DFT results

Compound & System & Method & Remark & Result \\
\hline
amorphous In-Ga-Zn oxide (In:Ga:Zn = 2:1:3) & metal with a share of the trapped electrons at interstitial H (charge -1; with two electrons trapped on metals) & HSE06 ΔSCF on r2SCAN geometries & not checked against measurements; a learned potential made the glass; some sites may ionize in a larger cell; most sites include a lasting rearrangement of the glass; most sites are probably less stable than at charge +1 & In 3d XPS BE shift variability between sites where the probed atom is In (1 SD, n = 6) 0.39 eV \\
amorphous In-Ga-Zn oxide (In:Ga:Zn = 3:1:2) & nearest metal to an H on metal at an O vacancy holding one H (charge +1) & LAK ΔSCF on r2SCAN geometries & not checked against measurements; a learned potential made the glass; some sites aren't minima in HSE06; some sites include a lasting rearrangement of the glass & In 3d XPS BE shift variability between sites where the probed atom is In (1 SD, n = 9) 0.20 eV \\